Computed values

Calculations on tetragonal ScNb4Fe5 in P4/mmm, No. 123 (under uniaxial strain of -1.2% in the [100] direction) with PBEsol+DMFT yield a calculated E_gap of 0.00 eV. With r2SCAN+D3(BJ), we obtain for trigonal RbIrS2 in P-3m1, No. 164 a calculated E_gap of 1.59 eV. Calculations on triclinic LiHSe in P-1, No. 2 (keeping the InHSe lattice) with HSE06+D3(BJ) yield a calculated E_gap of 2.51 eV. Calculations on tetragonal AuAlSe2 in I-42d, No. 122 with HSE12 yield a calculated E_gap of 1.42 eV. With PBEsol+DMFT, we obtain for FeCoNi in P3m1 (on the lattice of RuCoNi) a calculated E_gap of 0.00 eV. Calculations on AlSBr in P3m1 with evGW0@PBEsol yield a calculated E_gap of 4.74 eV. Calculations on rhombohedral Pb2SnI6 in R-3m, No. 166 with HSE06 yield a calculated E_gap of 2.64 eV. Calculations on RbKPb2As2 in P3m1 with rev-vdW-DF2 yield a calculated E_gap of 0.43 eV. Calculations on monoclinic AlBNP in C2/m, No. 12 with rev-vdW-DF2 yield a calculated E_gap of 1.39 eV. Calculations on cubic Ba2MgSeO6 in Fm-3m, No. 225 with QSGW yield a calculated E_gap of 3.99 eV. Calculations on monoclinic CO2 in P21/c, No. 14 with HSE06 yield a calculated E_gap of 8.56 eV. With CAM-B3LYP, we obtain for orthorhombic Rb2TlAs in Amm2, No. 38 (keeping the Cs2TlAs lattice) a calculated E_gap of 2.61 eV.